{"compound": "amorphous InGaZnO4", "system": "Zn atom (bonded to 5 O at 1.87 to 2.26 Å), defect-free, quenched sample 5", "method": "r2SCAN with semicore states", "remark": "such values missed their lab check; a learned potential made the glass", "C_Q(⁶⁷Zn) [MHz]": 28.8}
{"compound": "non-crystalline In–Ga–Zn oxide with [In]:[Ga]:[Zn] = 1:1:2", "system": "Zn atom (neighbours O at 1.90, 1.92, 2.02 and 2.15 Å; nearest metal Zn at 2.92 Å; 2.46 Å from the defect) at interstitial H (charge +1; as a hydroxyl; nearest metals Zn at 2.3 Å, Zn at 2.5 Å, Ga at 2.5 Å, In at 2.9 Å and Ga at 3.0 Å)", "method": "r2SCAN meta-GGA", "remark": "such values missed their lab check; a learned potential made the glass", "C_Q(⁶⁷Zn) [MHz]": -27.3, "quadrupolar asymmetry parameter η_Q": 0.73}
{"compound": "non-crystalline In–Ga–Zn oxide with [In]:[Ga]:[Zn] = 5:1:6", "system": "Zn atom (bonded to 4 O; 3.68 Å from the defect) at an O vacancy (charge 0; the missing O was bonded to 2 In and 1 Ga; nearest metals Ga at 1.5 Å, In at 1.8 Å, Zn at 3.2 Å, In at 3.3 Å and Zn at 3.4 Å)", "method": "LAK on r2SCAN geometries", "remark": "such values missed their lab check; a learned potential made the glass; includes a lasting rearrangement of the glass", "C_Q(⁶⁷Zn) [MHz]": 12.6}
{"compound": "amorphous In-Ga-Zn oxide (In:Ga:Zn = 1:1:4)", "system": "Zn atom (bonded to 5 O at 2.03 to 2.31 Å), defect-free, quenched sample 1", "method": "r2SCAN with semicore states", "remark": "such values missed their lab check; a learned potential made the glass", "C_Q(⁶⁷Zn) [MHz]": 28.7}
{"compound": "amorphous In-Ga-Zn oxide (In:Ga:Zn = 2:1:3)", "system": "Zn atom (bonded to 5 O; 3.66 Å from the defect) at an O vacancy holding one H (charge -1; as H on metal; the missing O was bonded to 2 In and 2 Zn; nearest metals Zn at 1.9 Å, In at 1.9 Å, Zn at 2.3 Å, In at 2.6 Å and Zn at 3.7 Å)", "method": "HSE06 on r2SCAN geometries", "remark": "such values missed their lab check; a learned potential made the glass; it may ionize in a larger cell; metals trap two of the electrons, and in HSE06 such forms are almost never as stable as charge +1", "C_Q(⁶⁷Zn) [MHz]": 15.0}
{"compound": "non-crystalline In–Ga–Zn oxide with [In]:[Ga]:[Zn] = 4:2:3", "system": "Zn atom (bonded to 4 O; 3.99 Å from the defect) at interstitial H (charge -1; as a hydroxyl; nearest metals In at 2.6 Å, In at 2.8 Å, Zn at 2.8 Å, In at 2.9 Å and Zn at 3.0 Å)", "method": "HSE06 on r2SCAN geometries", "remark": "such values missed their lab check; a learned potential made the glass; it may ionize in a larger cell; metals trap two of the electrons, and in HSE06 such forms are almost never as stable as charge +1", "C_Q(⁶⁷Zn) [MHz]": -22.1}
{"compound": "amorphous In-Zn oxide (In:Zn = 1:5)", "system": "Zn atom (bonded to 5 O; 2.34 Å from the defect) at interstitial H (charge -1; as a hydroxyl; nearest metals Zn at 2.3 Å, Zn at 2.3 Å, In at 2.5 Å, Zn at 2.6 Å and Zn at 2.6 Å)", "method": "HSE06 on r2SCAN geometries", "remark": "such values missed their lab check; a learned potential made the glass; it may ionize in a larger cell; metals trap two of the electrons, and in HSE06 such forms are almost never as stable as charge +1; includes a lasting rearrangement of the glass", "C_Q(⁶⁷Zn) [MHz]": 15.6}
{"compound": "amorphous In-Zn-O with In:Zn = 1:3", "system": "Zn atom (bonded to 4 O at 1.95 to 2.05 Å) (the higher in coupling of 2 such), pristine, quenched model 4", "method": "r2SCAN with semicore states", "remark": "such values missed their lab check; a learned potential made the glass", "C_Q(⁶⁷Zn) [MHz]": 19.6}
{"compound": "amorphous In-Ga-Zn oxide (In:Ga:Zn = 1:3:2)", "system": "Zn atom (bonded to 4 O; 2.70 Å from the defect) at interstitial H (charge -1; as a hydroxyl; nearest metals Ga at 2.4 Å, Ga at 2.5 Å, Zn at 2.6 Å, Zn at 2.7 Å and In at 2.8 Å)", "method": "r2SCAN meta-GGA", "remark": "such values missed their lab check; a learned potential made the glass; metals trap two of the electrons, and in HSE06 such forms are almost never as stable as charge +1", "C_Q(⁶⁷Zn) [MHz]": -29.3, "quadrupolar asymmetry parameter η_Q": 0.73}
{"compound": "non-crystalline In–Ga–Zn oxide with [In]:[Ga]:[Zn] = 1:3:6", "system": "Zn atom (bonded to 4 O; 3.10 Å from the defect) at interstitial H (charge -1; as a hydroxyl; nearest metals Zn at 2.5 Å, Zn at 2.6 Å, In at 2.7 Å, Ga at 3.0 Å and Zn at 3.0 Å)", "method": "r2SCAN meta-GGA", "remark": "such values missed their lab check; a learned potential made the glass; it may ionize in a larger cell; metals trap two of the electrons, and in HSE06 such forms are almost never as stable as charge +1; includes a lasting rearrangement of the glass", "C_Q(⁶⁷Zn) [MHz]": -17.5, "quadrupolar asymmetry parameter η_Q": 0.31}